Simulation summary

Within r²SCAN, a Ga atom (bonded to 4 O; 2.89 Å from the defect) at an O vacancy holding two H (charge 0; as two H on metals; the missing O was bonded to 3 Ga; nearest metals Ga at 2.0 Å, Ga at 2.1 Å, Ga at 2.5 Å, Ga at 3.4 Å and In at 3.5 Å) in amorphous In-Ga oxide (In:Ga = 1:5) (remark: not checked against measurements; a learned potential made the glass; with the core hole its sign may differ) is found to have a Ga 1s XPS binding energy shift (initial-state approximation) referenced to the mean of all Ga sites in the defect-free film of -0.12 eV and an initial-state contribution to the Ga 1s binding energy shift, referenced to the same atom with no defect present of -0.04 eV.
Within r²SCAN, a Ga atom (bonded to 4 O; 3.89 Å from the defect) at an O vacancy (charge 0; the missing O was bonded to 1 In and 2 Ga; nearest metals Ga at 1.6 Å, In at 1.7 Å, Ga at 1.9 Å, Ga at 3.0 Å and Ga at 3.4 Å) in amorphous indium-gallium oxide (1:2 In:Ga) (remark: not checked against measurements; a learned potential made the glass; with the core hole its sign may differ) is found to have a Ga 1s XPS binding energy shift (initial-state approximation) referenced to the mean of all Ga sites in the defect-free film of 0.28 eV and an initial-state contribution to the Ga 1s binding energy shift, referenced to the same atom with no defect present of 0.14 eV.
A Ga atom (bonded to 4 O; 3.40 Å from the defect) at an O vacancy (charge +2; the missing O was bonded to 1 In and 1 Ga; nearest metals In at 2.3 Å, Zn at 2.9 Å, Ga at 3.1 Å, In at 3.2 Å and In at 3.3 Å) in amorphous InGaZnO₄ cooled from the melt at 3 K/ps was studied in r²SCAN (remark: not checked against measurements; a learned potential made the glass; includes a lasting rearrangement of the glass; without the cell's charged background, about 0.2 eV higher per unit of positive charge; with the core hole its sign may differ), where its Ga 1s XPS binding energy shift (initial-state approximation) referenced to the mean of all Ga sites in the defect-free film equals 0.02 eV and its initial-state contribution to the Ga 1s binding energy shift, referenced to the same atom with no defect present equals 0.03 eV.
Within r²SCAN, a Ga atom (bonded to 5 O; 2.77 Å from the defect) at interstitial H (charge -1; as a hydroxyl; nearest metals Ga at 2.5 Å, Zn at 2.7 Å, Ga at 2.8 Å, Zn at 2.9 Å and In at 2.9 Å) in a-InGaZnO (In:Ga:Zn = 1:3:6) (remark: not checked against measurements; a learned potential made the glass; metals trap two of the electrons, and in HSE06 such forms are almost never as stable as charge +1; includes a lasting rearrangement of the glass; without the cell's charged background, about 0.2 eV higher per unit of positive charge; with the core hole its sign may differ) is found to have a Ga 1s XPS binding energy shift (initial-state approximation) referenced to the mean of all Ga sites in the defect-free film of -0.17 eV and an initial-state contribution to the Ga 1s binding energy shift, referenced to the same atom with no defect present of -0.05 eV.
A Ga atom (bonded to 4 O; 3.39 Å from the defect) at an O vacancy (charge 0; the missing O was bonded to 2 Ga and 1 Zn; nearest metals Zn at 1.4 Å, Ga at 1.7 Å, Ga at 3.0 Å, Ga at 3.1 Å and Ga at 3.4 Å) in amorphous gallium-zinc oxide (1:1 Ga:Zn) was studied in r²SCAN (remark: not checked against measurements; a learned potential made the glass; with the core hole its sign may differ), where its Ga 1s XPS binding energy shift (initial-state approximation) referenced to the mean of all Ga sites in the defect-free film equals -0.33 eV and its initial-state contribution to the Ga 1s binding energy shift, referenced to the same atom with no defect present equals 0.08 eV.
A Ga atom (bonded to 4 O; 3.28 Å from the defect) at interstitial H (charge -1; as H on metal; nearest metals Zn at 1.7 Å, Zn at 1.7 Å, Ga at 2.5 Å, Ga at 3.1 Å and Ga at 3.3 Å) in amorphous Ga-Zn oxide (Ga:Zn = 2:1) was studied in r²SCAN (remark: not checked against measurements; a learned potential made the glass; usually not the lowest form at this charge; includes a lasting rearrangement of the glass; without the cell's charged background, about 0.2 eV higher per unit of positive charge; with the core hole its sign may differ), where its Ga 1s XPS binding energy shift (initial-state approximation) referenced to the mean of all Ga sites in the defect-free film equals -0.38 eV and its initial-state contribution to the Ga 1s binding energy shift, referenced to the same atom with no defect present equals -0.22 eV.
Within r²SCAN, a Ga atom (neighbours O at 1.85, 1.88 and 1.88 Å; H at 1.66 Å; nearest metal Ga at 2.97 Å; 1.66 Å from the defect) at an O vacancy holding two H (charge 0; as two H on metals; the missing O was bonded to 3 Ga; nearest metals Ga at 1.8 Å, Ga at 1.9 Å, Ga at 2.0 Å, Ga at 2.8 Å and Ga at 3.2 Å) in am-Ga₂O₃ (remark: not checked against measurements; a learned potential made the glass; with the core hole its sign may differ) is found to have a Ga 1s XPS binding energy shift (initial-state approximation) referenced to the mean of all Ga sites in the defect-free film of 0.32 eV and an initial-state contribution to the Ga 1s binding energy shift, referenced to the same atom with no defect present of 0.32 eV.
Within r²SCAN, a Ga atom (bonded to 5 O; 3.20 Å from the defect) at an O vacancy (charge 0; the missing O was bonded to 3 In and 1 Ga; nearest metals Ga at 1.6 Å, In at 1.8 Å, In at 2.6 Å, In at 2.7 Å and Ga at 3.2 Å) in a-InGaZnO (In:Ga:Zn = 1:4:1) (remark: not checked against measurements; a learned potential made the glass; with the core hole its sign may differ) is found to have a Ga 1s XPS binding energy shift (initial-state approximation) referenced to the mean of all Ga sites in the defect-free film of 0.46 eV and an initial-state contribution to the Ga 1s binding energy shift, referenced to the same atom with no defect present of 0.12 eV.